Calculated properties

Calculations on the reaction SnH3* + H* → SnH2* + H2(g) (elimination from an adsorbed fragment; the group's H leaves with the other site's H) at two bonded surface atoms (Si-SnH3 and Si-H) on otherwise passivated Si(110):H surface (1.25 nm² cell) with transition-state theory on RPBE//r2SCAN+rVV10 (remark: not checked against measurements) yield a common logarithm of the barrier-crossing rate coefficient in s⁻¹ at 400 °C of 0.1, a common logarithm of the barrier-crossing rate coefficient in s⁻¹ at 600 °C of 3.2, a common logarithm of the barrier-crossing rate coefficient in s⁻¹ at 800 °C of 5.1 and a common logarithm of the barrier-crossing rate coefficient in s⁻¹ at 1000 °C of 6.4.
With transition-state theory on HSE06-D3(BJ)//r2SCAN+rVV10 with a CCSD(T) cluster correction, we obtain for the reaction O-SiCl3* + H2O2 → O-SiCl2(OOH)* + HCl (co-reactant's ligand exchange; following O-H* + SiCl4 → O-SiCl3* + HCl; the grafted Si is bonded to one O of the surface) on α-cristobalite SiO2(101) with a single-silanol density of 4.9 nm⁻² (1.63 nm² cell) (remark: r2SCAN+rVV10 missed its lab check on barriers) a log10 k for the surface reaction of the adsorbed reactant (k in s⁻¹, 300 °C) of 1.9 and a log10 k for the surface reaction of the adsorbed reactant (k in s⁻¹, 400 °C) of 3.1.